Compound, Case, Theory, Remark, Result
hydrogen interstitial near the heterointerface of an amorphous HfO2 film on amorphous In2O3, "1.7 Å inside a-In2O3 from interface 2, coordinated by 1 O (q = +1) or 2 In (q = -1)", HSE, one site in one model, "net spin moment (charge state -1) 0.00 μB; length of the H atom's shortest bond, to In (charge state -1) 1.717 Å; intrinsic atomic orbital (IAO) charge of the H atom (charge state -1) -0.17 e"
hydrogen interstitial near the heterointerface of an amorphous HfO2 film on amorphous InGaZnO4, "1.3 Å inside a-HfO2 from interface 1, coordinated by 1 O (q = +1) or 2 Hf (q = -1)", HSE, one site in one model; its depth differs with its charge, "net spin moment (charge state -1) 0.00 μB; length of the H atom's shortest bond, to Hf (charge state -1) 1.927 Å; intrinsic atomic orbital (IAO) charge of the H atom (charge state -1) -0.29 e"
W_Mo–V_Se complex in free-standing monolayer 2H-MoSe2, -, HSE, "such sites, shapes and spins missed their lab check", "net spin moment (charge 0) 0.0 μB; distance from the W atom to its nearest neighbour, Se (charge 0) 2.48 Å; Bader charge of the W atom (charge 0) 1.02 e; net spin moment (charge -1) 1 μB; distance from the W atom to its nearest neighbour, Se (charge -1) 2.49 Å; Bader charge of the W atom (charge -1) 1.01 e"
an O vacancy near the interface of monoclinic HfO2(001) on amorphous SiO2, "4.6 Å into the amorphous SiO2 from interface 2, at a site bonded to 2 Si", HSE, one site in one model, "net spin moment (charge state +1) 1 μB; shortest distance across the vacancy, Si-Si (charge state +1) 2.82 Å; largest Hirshfeld spin of one atom, on Si (charge state +1) 0.29 μB"
one nitrogen atom on suspended defect-free monolayer 1H-WS2, activated complex for permeation, HSE06-D3(BJ) on r²SCAN+rVV10 geometries, bonds of the sheet break open, net spin moment 1 μB; calculated gap between the filled and empty levels at Γ (in a periodic sheet of 81 atoms) 1.24 eV
near-interface C_Si defect in SiO2/4H-SiC(1-100), "1.1 Å into the 4H-SiC from interface 1, at a site bonded to 3 C + 1 O", HSE, one site in one model; its rebonding leaves an atom further out short of a bond, "net spin moment (charge state +2) 0.00 μB; length of the C atom's shortest bond, to C (charge state +2) 1.481 Å; intrinsic atomic orbital (IAO) charge of the C atom (charge state +2) 0.18 e"
V_O near the a-Al2O3/β-Ga2O3(-201) interface, "0.8 Å into the β-Ga2O3 from interface 2, at a site bonded to 3 Ga", HSE, one site in one model, "net spin moment (charge state 0) 0.00 μB; shortest distance across the vacancy, Ga-Ga (charge state 0) 2.61 Å"
H adatom defect in free-standing monolayer GaSe, -, HSE, "the same atoms are lower as another defect; such sites, shapes and spins missed their lab check", "net spin moment (charge +1) 0.0 μB; distance from the H atom to its nearest neighbour, Se (charge +1) 1.47 Å; height of the H atom above the sheet's outer atomic plane (charge +1) 1.12 Å; Bader charge of the H atom (charge +1) -0.01 e; net spin moment (charge 0) 1 μB; distance from the H atom to its nearest neighbour, Se (charge 0) 1.52 Å"
interstitial H near the interface of amorphous HfO2 on amorphous InGa3Zn2O8, "0.6 Å into the amorphous InGa3Zn2O8 from interface 2, bonded to 1 O at charge +1, bonded to 1 Ga + 1 Hf at charge -1", HSE, one site in one model, "net spin moment (charge state -1) 0.00 μB; length of the H atom's shortest bond, to Ga (charge state -1) 1.606 Å; intrinsic atomic orbital (IAO) charge of the H atom (charge state -1) -0.23 e"
O-vacancy defect near the Al2O3–4H-SiC(0001) interface, "amorphous Al2O3 on 4H-SiC(0001) (Si face), interface no. 1, 4.8 Å from the interface into the Al2O3, site with 4 Al nearest neighbours", HSE, one site in one model, "net spin moment (charge state +1) 1 μB; shortest distance across the vacancy, Al-Al (charge state +1) 2.74 Å; largest Hirshfeld spin of one atom, on Al (charge state +1) 0.25 μB"
N_O with added F near the a-Al2O3/a-InGaZnO4 interface, "a-InGaZnO4 side of interface 1, d = 2.5 Å", HSE, one site in one model, net spin moment (charge state -2) 0.00 μB
hydrogen interstitial near the heterointerface of an amorphous SiO2 film on amorphous InGaZnO4, "4.1 Å inside a-SiO2 from interface 2, coordinated by 1 O (q = +1) or 1 Si (q = -1)", HSE, one site in one model, "net spin moment (charge state -1) 0.00 μB; length of the H atom's shortest bond, to Si (charge state -1) 1.464 Å; intrinsic atomic orbital (IAO) charge of the H atom (charge state -1) -0.19 e"
"near-interfacial V_In defect containing 3 added H atoms, a-HfO2 on a-In3GaZn2O8", "a-In3GaZn2O8 side of interface 1, d = 3.2 Å", HSE, one site in one model, net spin moment (charge state 0) 0.00 μB
hydrogen interstitial near the heterointerface of an amorphous Al2O3 film on amorphous InGa3Zn2O8, "1.3 Å inside a-InGa3Zn2O8 from interface 2, coordinated by 1 O (q = +1) or by 1 Ga and 1 In (q = -1)", HSE, one site in one model, "net spin moment (charge state 0) 1 μB; intrinsic atomic orbital (IAO) charge of the H atom (charge state 0) 0.06 e; largest Hirshfeld spin of one atom, on H (charge state 0) 0.59 μB"
extra hydrogen atom in an interstitial position near the boundary between HfO2/SiO2 and the (001) face of Si0.75Ge0.25 strained to match silicon, "6.6 Å from interface 4 on the Si0.75Ge0.25 side, bottom Si0.75Ge0.25(001) surface in contact with SiO2, bound to 2 Si in the +1 charge state and 1 Si in the -1 state", HSE, one site in one model, "net spin moment (charge state 0) 1 μB; length of the H atom's shortest bond, to Si (charge state 0) 1.609 Å; intrinsic atomic orbital (IAO) charge of the H atom (charge state 0) -0.11 e; largest Hirshfeld spin of one atom, on Si (charge state 0) 0.23 μB"
Nb_Mo–V_Te complex in free-standing monolayer 2H-MoTe2, -, HSE, "may be a broken-symmetry spin state; such sites, shapes and spins missed their lab check", net spin moment (charge -2) 1 μB
a Si dangling bond (backed by three O) near the interface of nitrided SiO2 on Si0.75Ge0.25(110) strained to Si, 6.1 Å into the amorphous SiO2 from interface 1, HSE, one site in one model, "net spin moment (charge state -1) 0.00 μB; length of the Si atom's shortest bond, to O (charge state -1) 1.717 Å; intrinsic atomic orbital (IAO) charge of the Si atom (charge state -1) 0.84 e"
C on S's site in free-standing monolayer PdS2 (pentagonal), -, HSE, "such sites, shapes and spins missed their lab check", "net spin moment (charge 0) 0.0 μB; distance from the C atom to its nearest neighbour, S (charge 0) 1.65 Å; Bader charge of the C atom (charge 0) -0.40 e; net spin moment (charge -1) 1 μB; distance from the C atom to its nearest neighbour, S (charge -1) 1.69 Å; Bader charge of the C atom (charge -1) -0.45 e"
an O vacancy with added N near the interface of amorphous HfO2 on amorphous InGaZn4O7, 0.2 Å into the amorphous HfO2 from interface 1, HSE, one site in one model, "net spin moment (charge state +3) 2 μB; length of the N atom's shortest bond, to O (charge state +3) 1.239 Å; intrinsic atomic orbital (IAO) charge of the N atom (charge state +3) -0.16 e; largest Hirshfeld spin of one atom, on N (charge state +3) 1.13 μB"
N vacancy near the interface of pseudomorphic Al0.25Ga0.75N on GaN(0001), "1.6 Å into the GaN from interface 1 (Ga-face (0001) GaN against Al0.25Ga0.75N), site bonded to 4 Ga", HSE, one site in one model, "net spin moment (charge state +3) 0.00 μB; shortest distance across the vacancy, Ga-Ga (charge state +3) 3.87 Å"
Zr_Se defect in a free-standing 1T-ZrSe2 monolayer, -, HSE, "the same atoms are lower as another defect; such sites, shapes and spins missed their lab check", net spin moment (charge +1) 1 μB; net spin moment (charge -1) 1 μB; net spin moment (charge -2) 0.0 μB
a Ga dangling bond (backed by three N) with added H near the interface of SiO2 on GaN(1-100), 0.6 Å into the GaN from interface 1, HSE, one site in one model, net spin moment (charge state 0) 0.00 μB
lone Ne atom on a substrate-free monolayer of hexagonal BN with one vacant B site, noncovalently adsorbed, HSE06-D3(BJ) on r²SCAN+rVV10 geometries, -, net spin moment 1 μB; size of the largest atomic moment that opposes the main one (in its PAW sphere) 0.58 μB; size of the largest atomic moment (in its PAW sphere) 0.62 μB; calculated gap between the filled and empty levels at Γ (in a periodic sheet of 71 atoms) 2.19 eV
interstitial H near the interface of Al2O3 on As-terminated In0.5Ga0.5As(001), "within the In0.5Ga0.5As layer, 1.2 Å from In0.5Ga0.5As–Al2O3 interface 2 at that layer's lower (001) face, As termination, bonding to 1 As at net charge +1 and 1 As at -1", HSE, one site in one model, "net spin moment (charge state +1) 0.00 μB; length of the H atom's shortest bond, to As (charge state +1) 1.516 Å; intrinsic atomic orbital (IAO) charge of the H atom (charge state +1) 0.00 e"